1. Pd2AuGa8 in C2/m, No. 12: r2SCAN density of states at the Fermi level 0.18 per eV per atom
2. SrCaPI in R3m, No. 160: r2SCAN+rVV10 basal-plane hole effective mass 2.2 m_0, c-axis hole effective mass 3.2 m_0
3. NbWCr4 in F-43m, No. 216: r2SCAN dNN(Cr–Cr) 2.41 Å, first-neighbor distance r(Nb–Cr) 2.84 Å, first-neighbor distance r(W–Cr) 2.84 Å
4. Na7U5Si4O24 in P-1: r2SCAN+U shifted to the HSE06 gap principal refractive index at 589 nm (axis close to the bc-plane normal) 1.77, refractive index nb at 589 nm 1.79, refractive index (589 nm, nearly ⊥ ab plane) 1.91
5. PdSb2O4 in P4/ncc, No. 130: r2SCAN Vzz at the Sb nucleus -36.1 ×10²¹ V/m², η of the EFG at Sb 0.47, magnitude of the Sb quadrupole coupling constant 474 MHz, max. NQR freq. (Sb) 137 MHz, Vzz at the O nucleus -8.90 ×10²¹ V/m², η of the EFG at O 0.23
6. CaPd15Bi4 in P4/mmm, No. 123: r2SCAN CIELAB lightness 84, CIELAB red-green coordinate a* 1, CIE 1976 b* coordinate 2, metric chroma C*ab 2
7. LaNiRhIn2 in P4/nmm, No. 129: r2SCAN elastic stiffness constant C11 141 GPa, elastic stiffness constant C12 67.6 GPa, elastic stiffness constant C13 80.9 GPa, elastic stiffness constant C33 129 GPa, elastic stiffness constant C44 12.0 GPa, elastic stiffness constant C66 29.3 GPa
8. MgPd2Zn2Ga2 in R-3m, No. 166: r2SCAN elastic stiffness constant C11 203 GPa, elastic stiffness constant C12 116 GPa, elastic stiffness constant C13 41.5 GPa, elastic stiffness constant C33 156 GPa, elastic stiffness constant C44 23.3 GPa, elastic stiffness constant C14 -0.1 GPa
9. Cs2MgZnCl6 in R-3m, No. 166: r2SCAN+rVV10 computed minimum direct band gap 4.18 eV
10. La2MgPd3Ga4 in P-4m2, No. 115: r2SCAN unscreened Drude ħω_p 4.22 eV, unscreened plasma energy (minimum over polarisation directions) 2.66 eV, lowest plasmon energy 12.99 eV, localised surface plasmon Q factor (−ε1/ε2) for 633 nm light 0.55, percentage of solar radiation absorbed by an opaque slab 35 %, visible light transmittance of a 10 nm film 35 %
11. CaIn5 in Immm, No. 71: r2SCAN intensity reflection coefficient at 450 nm 83 %, intensity reflection coefficient at 550 nm 83 %, intensity reflection coefficient at 633 nm 84 %, intensity reflection coefficient at 650 nm 84 %
12. MgFeGe in P4/nmm, No. 129: r2SCAN magnetisation μ0M 0.61 T, spin polarization at EF -9 %
13. NaIr(SO4)2 in C2/m, No. 12: r2SCAN average Bader charge of Na 0.92 e, average Bader charge of Ir 1.65 e, average Bader charge of S 4.05 e, average Bader charge of O -1.33 e
14. Zr3Ni12Ga in P4/mmm: r2SCAN zirconium 4d occupation number per atom 3.3, centre of gravity of the occupied Zr 4d states with respect to the Fermi energy -3.20 eV, nickel 3d occupation number per atom 8.9, centre of gravity of the occupied Ni 3d states with respect to the Fermi energy -2.01 eV, gallium 4s occupation number per atom 1.3, centre of gravity of the occupied Ga 4s states with respect to the Fermi energy -7.47 eV
15. Na3Np3GeS8 in R-3m, No. 166: r2SCAN magnetisation μ0M 0.32 T
16. AgAl4 in Immm, No. 71: r2SCAN dNN(Al–Al) 2.79 Å, dNN(Ag–Ag) 2.82 Å